- Zr₃NbAl₂C₂ (zirconium niobium aluminum carbide) (space group P3m1): PBEsol density of states within about 0.2 eV of the Fermi level 0.377 states/eV per atom
- W3Ru2 (space group R-3m): LDA density of states within about 0.2 eV of the Fermi level 0.721 states/eV per atom
- intermetallic PtNiCu₃Al₅ (space group P4mm): BEEF-vdW density of states within about 0.2 eV of the Fermi level 0.233 states/eV per atom
- NiAs-type NbS (space group P63/mmc), -3% uniaxial strain along [1-100]: LAK density of states within about 0.2 eV of the Fermi level 0.641 states/eV per atom, mean Fermi velocity 5.579 10⁵ m/s
- intermetallic TiZrCr (space group Imma): OFR2 density of states within about 0.2 eV of the Fermi level 1.468 states/eV per atom
- intermetallic WNiCoCu (space group F4̄3m), lattice fixed to that of WRhCoCu: PBEsol (remark: doubtful) density of states within about 0.2 eV of the Fermi level 0.925 states/eV per atom, largest spin moment on one atom 0.897 μB
- AgCuF3 (space group Pm-3m): PBEsol density of states within about 0.2 eV of the Fermi level 0.327 states/eV per atom
- SrRuO₃ (strontium ruthenium oxide) (space group Imma), ε_biax = -1% in the (010) plane: PBEsol density of states within about 0.2 eV of the Fermi level 0.519 states/eV per atom, spin polarisation near the Fermi level -17.40 %, largest spin moment on one atom 1.173 μB, energy relative to the unstrained cell 3.124 meV/atom, mean in-plane stress, positive in tension -3.870 GPa; vs measured: unstrained SrRuO3 (perovskite, Pnma): ordered moment = 1.4 μB (for Ru, neutron diffraction)
- intermetallic Y₂ZrIr₃ (space group P4/mmm), ε_biax = +1% in the (001) plane: LAK (remark: doubtful) density of states within about 0.2 eV of the Fermi level 0.502 states/eV per atom
- MgHf₃N₄ (magnesium hafnium nitride) (space group Pm3̄m): HSE06 density of states within about 0.2 eV of the Fermi level 0.128 states/eV per atom, shear modulus (Hill average) 186.9 GPa, Young's modulus (Hill average) 453.0 GPa, elastic constant C11 522.2 GPa, elastic constant C12 131.9 GPa, elastic constant C44 181.6 GPa
- HfNbInC (hafnium niobium indium carbide) (space group P3̄m1): AM05 density of states within about 0.2 eV of the Fermi level 0.290 states/eV per atom
- B2 PdAl: rev-vdW-DF2 density of states within about 0.2 eV of the Fermi level 0.317 states/eV per atom, mean Fermi velocity 10.53 10⁵ m/s
- Ir3AgCu2 (space group P3m1), +0.5% biaxial strain in the (10-10) plane: PBEsol density of states within about 0.2 eV of the Fermi level 0.829 states/eV per atom, energy relative to the unstrained cell 0.816 meV/atom, mean in-plane stress, positive in tension 2.093 GPa
- intermetallic Pt₂Au₃ (space group I4/mmm): HSE06 density of states within about 0.2 eV of the Fermi level 0.346 states/eV per atom
- Mo₂N (molybdenum nitride) (space group I4₁/amd), [110] axis strained uniaxially by +1.6%: LDA density of states within about 0.2 eV of the Fermi level 0.709 states/eV per atom
- intermetallic Nb₂FeCo₂ (space group Immm): r²SCAN density of states within about 0.2 eV of the Fermi level 1.046 states/eV per atom, spin polarisation near the Fermi level -16.30 %, largest spin moment on one atom 2.572 μB
- intermetallic Zr₂Pt₃Pd₃ (space group Pmmm): WC density of states within about 0.2 eV of the Fermi level 0.192 states/eV per atom
- MoRu5 (space group Cmmm), +2% biaxial strain in the (001) plane: r2SCAN-L density of states within about 0.2 eV of the Fermi level 1.118 states/eV per atom
- intermetallic Fe₂Rh₅Pt (space group I4/mmm): optB86b-vdW density of states within about 0.2 eV of the Fermi level 0.981 states/eV per atom, spin polarisation near the Fermi level 20.88 %, largest spin moment on one atom 3.026 μB
- LuGaSn2 (space group P4/nmm): optB88-vdW density of states within about 0.2 eV of the Fermi level 0.428 states/eV per atom
- MoGa (space group Pm-3m): r2SCAN-L density of states within about 0.2 eV of the Fermi level 0.954 states/eV per atom, mean Fermi velocity 5.200 10⁵ m/s, energy relative to the I41/amd structure 46.76 meV/atom
- Ni₂GeSi (space group Pmc2₁): PBEsol (remark: doubtful) density of states within about 0.2 eV of the Fermi level 0.255 states/eV per atom
- intermetallic SrIn (space group P6₃/mmc): HSE06 (remark: doubtful) density of states within about 0.2 eV of the Fermi level 0.437 states/eV per atom
- Hf₂CAs (space group P6₃/mmc), lattice fixed to that of Hf₂CSb: vdW-DF-cx density of states within about 0.2 eV of the Fermi level 0.538 states/eV per atom